{"compound": "Pd5Mo", "space_group": "Cmmm, No. 65", "system": "(010) slab, film 5.8 angstroms in thickness", "method": "HSE06", "DOS near EF (about ±0.2 eV) [states/eV per atom]": 0.634}
{"compound": "Au5Ta", "space_group": "C2/m, No. 12", "system": "(100) slab, film 17.9 angstroms in thickness", "method": "PBEsol", "DOS near EF (about ±0.2 eV) [states/eV per atom]": 0.481}
{"compound": "MnRbO2", "space_group": "P-1, No. 2", "system": "V_O⁰ center (site 4 of 6), 24 atoms per supercell", "method": "LDA+U", "remark": "not the ground state; doubtful: a missing or small moment may come from starting with too little spin, or none", "total spin moment ms of the cell [μ_B]": 24, "largest atomic spin magnetic moment [μ_B]": 4.226}
{"compound": "Au4Ti", "space_group": "C2/m, No. 12", "system": "Cr_Ti center, 1 of 6 replaced", "method": "PET-OMat-S (machine-learned potential)", "substitutional energy [eV]": 1.6}
{"compound": "Ga7Ca2Ge", "space_group": "P-4m2, No. 115", "system": "Ga_i⁰ center, 30 atoms per supercell", "method": "PBEsol", "DOS near EF (about ±0.4 eV) [states/eV per atom]": 0.326}
{"compound": "Al5Ni2La", "space_group": "Immm, No. 71", "system": "(010) slab, film 7.0 angstroms in thickness", "method": "SG4", "DOS near EF (about ±0.2 eV) [states/eV per atom]": 0.560}
{"compound": "AgSb3", "space_group": "R-3m, No. 166", "system": "V_Ag⁰ center, 52 atoms per supercell", "method": "r2SCAN", "average outward displacement of the defect's nearest neighbors [angstrom]": 0.061, "largest atomic shift in the host crystal [angstrom]": 0.086}
{"compound": "SnPd4Ca2Ge3", "space_group": "C222, No. 21", "method": "optB86b-vdW", "DOS near EF (about ±0.4 eV) [states/eV per atom]": 0.469}
{"compound": "Al5InP4Sb2", "space_group": "P3m1, No. 156", "system": "Sn_Al center (site 1 of 5), 1 of 15 replaced", "method": "r2SCAN", "substitutional energy [eV]": 1.8}
{"compound": "TiHf2Mg2", "space_group": "I4/mmm, No. 139", "system": "V_Hf⁰ center, 25 atoms per supercell", "method": "r2SCAN+SOC", "DOS near EF (about ±0.4 eV) [states/eV per atom]": 0.744}
{"compound": "SrPtIn", "system": "(001) film, about 14 Å thick (on the ordered crystal's own axes), with Cu for the outermost Pt", "method": "r2SCAN", "DOS near EF (about ±0.2 eV) [states/eV per atom]": 0.526}
{"compound": "ordered W0.5Mo0.5Ge2", "space_group": "P4/mmm, No. 123", "system": "(110) slab, film 11.7 angstroms in thickness", "method": "HSE06", "WF [eV]": 4.2}
{"compound": "Al6InYN8", "space_group": "Pm, No. 6", "system": "Hg_Al center (site 2 of 6), 1 of 12 replaced", "method": "r2SCAN+rVV10", "total spin moment ms of the cell [μ_B]": 1, "largest atomic spin magnetic moment [μ_B]": 0.295}
{"compound": "BaN6", "space_group": "P21/m", "system": "(010) surface, 10.8 Å film", "method": "LAK", "CBM depth below vacuum [eV]": 1.2}
{"compound": "ordered In0.4Al0.6N", "space_group": "C2, No. 5", "system": "Ga_Al center (site 1 of 2), 1 of 9 replaced", "method": "r2SCAN", "calculated largest energy gap near the Fermi level [eV]": 2.126, "calculated E_LUMO − E_HOMO [eV]": 2.126}
{"compound": "Al3CoRh2", "space_group": "P4/mmm, No. 123", "system": "V_Co⁰ center, 24-site supercell, all Δμ = 0 relative to the elemental phases", "method": "PET-OMat-S (machine-learned potential)", "formation enthalpy [eV]": 1.3}